Simulation summary

Crystal, Space group, Method, Result
CmSCl, P21/c, r²SCAN+rVV10, elastic constant (C11) 67.5 GPa; elastic constant (C12) 40.1 GPa; elastic constant (C13) 23.9 GPa; elastic constant (C22) 112 GPa; elastic constant (C23) 39.4 GPa; elastic constant (C33) 79.5 GPa
MoAl4, Cm, r2SCAN meta-GGA, elastic constant (C44) 68.2 GPa; elastic constant (C55) 72.6 GPa; elastic constant (C66) 77.4 GPa; elastic constant (C15) 21.9 GPa; elastic constant (C25) -0.5 GPa; elastic constant (C35) 13.4 GPa
NiCrTiS4, Imma, r2SCAN meta-GGA, elastic constant (C11) 156 GPa; elastic constant (C12) 66.9 GPa; elastic constant (C13) 51.9 GPa; elastic constant (C22) 163 GPa; elastic constant (C23) 66.7 GPa; elastic constant (C33) 114 GPa
SiAs, Cmc21, r²SCAN+rVV10, elastic constant (C44) 15.4 GPa; elastic constant (C55) 8.7 GPa; elastic constant (C66) 36.7 GPa
Sr11InP9, Iba2, r²SCAN+rVV10, elastic constant (C11) 95.0 GPa; elastic constant (C12) 25.2 GPa; elastic constant (C13) 24.9 GPa; elastic constant (C22) 67.0 GPa; elastic constant (C23) 27.1 GPa; elastic constant (C33) 87.2 GPa
CeAu2In, Fm-3m, r2SCAN meta-GGA, elastic constant (C11) 112 GPa; elastic constant (C12) 72.1 GPa; elastic constant (C44) 15.5 GPa
La6P3OS2, C2/m, r²SCAN+rVV10, elastic constant (C44) 73.4 GPa; elastic constant (C55) 39.8 GPa; elastic constant (C66) 37.5 GPa; elastic constant (C15) 19.7 GPa; elastic constant (C25) -7.9 GPa; elastic constant (C35) -6.0 GPa
Tb2Rh3Sn5, Cmc21, r2SCAN meta-GGA, elastic constant (C44) 38.1 GPa; elastic constant (C55) 54.9 GPa; elastic constant (C66) 47.7 GPa
Y2Ni3AuGa4, P-4m2, r2SCAN meta-GGA, elastic constant (C11) 158 GPa; elastic constant (C12) 86.1 GPa; elastic constant (C13) 106 GPa; elastic constant (C33) 162 GPa; elastic constant (C44) 51.8 GPa; elastic constant (C66) 29.5 GPa
C11H15ClN4, P21, r²SCAN+rVV10, elastic constant (C44) 3.7 GPa; elastic constant (C55) 2.8 GPa; elastic constant (C66) 6.4 GPa; elastic constant (C15) 0.3 GPa; elastic constant (C25) 0.4 GPa; elastic constant (C35) 1.0 GPa
LuCu4Al8, I4/mmm, r2SCAN meta-GGA, elastic constant (C11) 210 GPa; elastic constant (C12) 73.5 GPa; elastic constant (C13) 61.8 GPa; elastic constant (C33) 225 GPa; elastic constant (C44) 66.1 GPa; elastic constant (C66) 82.8 GPa
FeInGaF6, C2, r²SCAN+U, elastic constant (C11) 75.5 GPa; elastic constant (C12) 53.6 GPa; elastic constant (C13) 24.8 GPa; elastic constant (C22) 70.6 GPa; elastic constant (C23) 26.2 GPa; elastic constant (C33) 37.9 GPa
CsH2Br3, C2/c, r²SCAN+rVV10, elastic constant (C46) -0.7 GPa
CuCrSnS4, Imma, r2SCAN meta-GGA, elastic constant (C11) 148 GPa; elastic constant (C12) 44.3 GPa; elastic constant (C13) 63.2 GPa; elastic constant (C22) 159 GPa; elastic constant (C23) 66.2 GPa; elastic constant (C33) 136 GPa
LaPtGeO, P4/nmm, r2SCAN meta-GGA, elastic constant (C11) 165 GPa; elastic constant (C12) 58.1 GPa; elastic constant (C13) 69.7 GPa; elastic constant (C33) 98.8 GPa; elastic constant (C44) 37.8 GPa; elastic constant (C66) 19.9 GPa
NbRh8, I4/mmm, r2SCAN meta-GGA, elastic constant (C11) 494 GPa; elastic constant (C12) 117 GPa; elastic constant (C13) 205 GPa; elastic constant (C33) 411 GPa; elastic constant (C44) 187 GPa; elastic constant (C66) 112 GPa